{"compound": "Mo((CH3)3CN)2(N(CH3)2) adsorbed on Mo/N-terminated β-Mo2N(001)", "method": "rev-vdW-DF2", "remark": "the program warned about an electronic state", "shortest Mo(adsorbate)–Mo(surface) bond length [Å]": 2.68, "minimum bond length from adsorbed-species nitrogen to surface molybdenum [Å]": 2.04, "longest intra-adsorbate C-C bond length [Å]": 1.54, "maximum Mo-N bond length within the adsorbate [Å]": 2.15, "maximum C-N bond length within the adsorbate [Å]": 1.47}
{"compound": "Mo(cyclo[C(CHCH3)CHCHCHCHCH])(PhEt) adsorbed on Mo(110) precovered with 4.6 CN per nm²", "system": "1.75 nm² cell, PhEt: ethylbenzene", "method": "rev-vdW-DF2", "shortest Mo(adsorbate)–Mo(surface) bond length [Å]": 2.61, "minimum bond length from adsorbed-species carbon to surface molybdenum [Å]": 2.25, "minimum bond length from adsorbed-species hydrogen to surface molybdenum [Å]": 2.07, "longest intra-adsorbate C-C bond length [Å]": 1.54, "maximum Mo-C bond length within the adsorbate [Å]": 2.48}